Computed values

When InAl3O6 in Cm ((010) biaxial strain, ε = +1.6%) is calculated with MACE-MPA-0 (machine-learned potential), the strain energy per atom is 5.670 meV per atom and the mean in-plane normal stress in the tension-positive convention is 5.122 GPa. We ran GFN1-xTB (tight binding) on HfTi7N4 in Imm2 (+1.5% shear strain between [010] and [001]) and found that its strain energy per atom is -54.95 meV per atom and its shear stress is -6.399 GPa. We ran DFT-r2SCAN on Ag3Cu4Al3 in P3m1 (under biaxial strain of +4.5% in the (0001) plane, other dimensions fixed) (remark: doubtful) and found that its strain energy per atom is 40.94 meV per atom. When Ti7CN6 in R-3m (uniaxially strained by +2.4% along [0001]) is calculated with PET-OMat-S (machine-learned potential), the strain energy per atom is 6.409 meV per atom and the axial stress under uniaxial loading (tensile positive) is 8.980 GPa. We ran DFT (LDA) on Sc2InN3 in Immm (uniaxially strained by -1% along [010]) (remark: doubtful: it includes the strain energy of another functional's geometry) and found that its strain energy per atom is -2.366 meV per atom. We ran MACE-MPA-0+D3(BJ) (machine-learned potential) on Al4PSb3 in Pmm2 ((001) biaxial strain, ε = +2%) and found that its strain energy per atom is 5.029 meV per atom and its mean in-plane normal stress in the tension-positive convention is 1.493 GPa. When SrCuSb in P6_3/mmc (uniaxially strained by -2% along [0001]) is calculated with PET-MAD-S 1.6 (machine-learned potential), the strain energy per atom is 2.009 meV per atom and the axial stress under uniaxial loading (tensile positive) is -1.202 GPa. When a sheet of WMoSe4 (+1% biaxial strain in its plane) is calculated with DFT-PBEsol, the strain energy per atom is 2.484 meV per atom and the mean normal membrane stress (tension positive) is 1.420 N/m. We ran DFT-PBE on InAlSb2 in P-4m2 ((001) biaxial strain, ε = -2.25%) and found that its strain energy per atom is 7.143 meV per atom and its mean in-plane normal stress in the tension-positive convention is -1.587 GPa. When α-MoSi2 in I4/mmm (uniaxially strained by -1.2% along [001]) is calculated with PET-MAD-S 1.6 (machine-learned potential), the strain energy per atom is 3.144 meV per atom and the axial stress under uniaxial loading (tensile positive) is -6.473 GPa. We ran PET-OMat-S+D3(BJ) (machine-learned potential) on β-GaS in P6_3/mmc ((0001) biaxial strain, ε = -1.6%) and found that its strain energy per atom is 4.777 meV per atom and its mean in-plane normal stress in the tension-positive convention is -2.293 GPa. We ran PET-OMAD-S (machine-learned potential) on TiMoSeS in P3m1 (+0.75% uniaxial strain along [11-20]) and found that its strain energy per atom is 0.447 meV per atom and its axial stress under uniaxial loading (tensile positive) is 1.307 GPa.